Compound	Symmetry	System	Functional	Computed energy band gap [eV]
orthorhombic Cd4SeTe3	No. 25	-	r2SCAN+rVV10	0.9
tetragonal ZrTiN2	No. 123	+1% equibiaxial strain in (110)	PW91	0.0